triclinic C$_{14}$H$_{12}$O$_{8}$S$_{4}$ (P$\bar{1}$, #2), at 3 gigapascals by r2SCAN+D4 (remark: doubtful) -> m$_{e}$* 3.67 mₑ
SiO2 (Cc) by GLLB-SC -> m$_{e}$* 0.61 mₑ [measured: SiO2 (amorphous): electron mass = 0.5 m_e (film, tunnelling effective mass, thermally grown thin oxide, Fowler-Nordheim tunnelling)]
monoclinic Pb$_{4}$Na$_{2}$Rb$_{2}$SbAs$_{3}$ (Cm, #8), biaxially strained by +2% in the (001) plane, cell otherwise fixed by r²SCAN -> m$_{e}$* 0.23 mₑ
orthorhombic Li$_{2}$RbBrCl$_{2}$ (Immm, #71), under uniaxial strain of -1.6% in the [010] direction by LDA -> m$_{e}$* 0.39 mₑ
CsPbBr3 (P4/mbm), -3% uniaxial strain along [001] by LDA (remark: doubtful: the result may have an error that comes from the set-up or the analysis) -> m$_{e}$* 0.25 mₑ
C18H8N4O2 (C2/m), at 1 GPa by r2SCAN+D3(BJ) (remark: doubtful) -> m$_{e}$* 1.36 mₑ
tetragonal NbHf$_{2}$YO$_{8}$ (I$\bar{4}$m2, #119) by BLYP -> m$_{e}$* 1.08 mₑ
triclinic C$_{50}$H$_{48}$N$_{6}$S$_{2}$ (P$\bar{1}$, #2) by r2SCAN+D3(BJ) (remark: doubtful: the cell isn't fully relaxed) -> m$_{e}$* 2.27 mₑ
monoclinic silver(I) carbonate, under uniaxial strain of -1.5% in the [100] direction by BEEF-vdW -> m$_{e}$* 0.70 mₑ
GaB4As3PSb (P1), at 12 GPa by BLYP+D3(BJ) (remark: doubtful) -> m$_{e}$* 0.31 mₑ
alpha-PbO2-type SnO2 (Pbcn), -1.5% biaxial strain in the (100) plane by HSE -> m$_{e}$* 0.22 mₑ [measured: unstrained SnO2 (P42/mnm): electron mass = 0.3 m_e (density-of-states)]
α-nitrogen (N), at 1 gigapascals by LDA -> m$_{e}$* 1.19 mₑ
orthorhombic Ga$_{2}$CaTe$_{4}$ (Cccm, #66) by r²SCAN -> m$_{e}$* 0.24 mₑ
orthorhombic Li$_{5}$NCl$_{2}$ (Immm, #71) by HSE -> m$_{e}$* 0.44 mₑ
monoclinic SnS$_{2}$O$_{8}$ (C2/m, #12) by LDA -> m$_{e}$* 0.73 mₑ
orthorhombic Al$_{5}$GaSbAs$_{5}$ (Pmm2, #25), +1.5% shear deformation between [100] and [010] by HSE (remark: doubtful) -> m$_{e}$* 0.29 mₑ
trigonal Ga$_{3}$Ba$_{3}$Si$_{2}$SbO$_{14}$ (P321, #150) by revTPSS -> m$_{e}$* 0.42 mₑ
rhombohedral MgCaPH (R$\bar{3}$m, #166) by AM05 -> m$_{e}$* 0.47 mₑ
triclinic C$_{3}$H$_{6}$N$_{8}$ (P$\bar{1}$, #2), at 2 gigapascals by r2SCAN+D3(BJ)-ATM (remark: doubtful) -> m$_{e}$* 4.29 mₑ
triclinic C$_{5}$H$_{6}$N$_{2}$O$_{5}$ (P$\bar{1}$, #2), -2.4% equibiaxial strain in (001) by r2SCAN+D3(BJ) -> m$_{e}$* 4.32 mₑ
KAuCl4 (P2_1/c, #14) by GGA-PBEsol -> m$_{e}$* 0.85 mₑ
half-Heusler TiPtGe (F-43m), +1.5% uniaxial strain along [110] by HSE (remark: doubtful) -> m$_{e}$* 1.57 mₑ
rhombohedral ScY$_{3}$O$_{6}$ (R3, #146), under uniaxial strain of -1.6% in the [0001] direction by AK13 -> m$_{e}$* 2.61 mₑ
monoclinic C$_{3}$H$_{9}$ClSi (P2$_{1}$/m, #11), at 0.5 gigapascals by BLYP+D3 -> m$_{e}$* 0.56 mₑ
trigonal IrNaS$_{2}$ (P$\bar{3}$m1, #164) by r²SCAN -> m$_{e}$* 0.41 mₑ
rhombohedral CdMgSSe (R3m, #160), lattice parameters set to MgZnSSe values by r²SCAN -> m$_{e}$* 0.20 mₑ
ordered W$_{0.5}$Mo$_{0.5}$O$_{3}$, atomically thin sheet, biaxial strain ε$_{∥}$ = +0.8% by LDA+SOC -> m$_{e}$* 0.64 mₑ
rhombohedral SnBa$_{2}$I$_{6}$ (R$\bar{3}$m, #166) by r²SCAN -> m$_{e}$* 0.48 mₑ
triclinic C$_{7}$H$_{5}$NS$_{5}$ (P$\bar{1}$, #2) by rVV10 (remark: doubtful: the cells may differ in a second way, such as a distortion that only some of them made, so their differences needn't come from the stated change) -> m$_{e}$* 1.24 mₑ
trigonal Al$_{3}$Ga$_{5}$Se$_{5}$S$_{3}$ (P3m1, #156) by rev-vdW-DF2 -> m$_{e}$* 0.53 mₑ
pyrite-type platinum pernitride, +1.6% equibiaxial strain in (001) by LDA (remark: doubtful) -> m$_{e}$* 0.52 mₑ
cubic TlIrNbLi (F$\bar{4}$3m, #216) by LDA (VWN) -> m$_{e}$* 0.35 mₑ